formula, symmetry, case, theory, result
LaMg3Rh, P21/m, "(001) surface, ending in Mg over 2 Mg", DFT-r2SCAN, outward displacement of the outermost Mg atoms relative to the slab centre -0.17 Å
monoclinic CdC4N2H4Cl2, "C2/m, #12", Se on the Cl site, r2SCAN+rVV10 with HSE06 band edges, (+/0) charge transition level above the VBM 1.46 eV; (+/0) charge transition level below the CBM 2.39 eV; (0/-) charge transition level above the VBM 2.45 eV; (0/-) charge transition level below the CBM 1.40 eV